Within r2SCAN, ordered Cd₀.₈Zn₀.₂Se₀.₂Te₀.₈ (R3m, rhombohedral) is found to have a lattice parameter a of 4.511 Å, a lattice parameter c of 55.46 Å, a theoretical density of 5.629 g/cm³, a nearest-neighbor distance averaged over all atoms of 2.727 Å and a shortest interatomic distance of 2.646 Å. A F-for-B substitution in Hf₄BC₃ (Pm3̄m, cubic) (on 1 of 4 sublattice sites) was studied in r2SCAN, where its lattice parameter a equals 4.675 Å, its doped-site bond distance d_avg, averaged over the 6 nearest neighbours equals 2.423 Å and its ΔV/V (per-atom volumes) equals -0.041 %.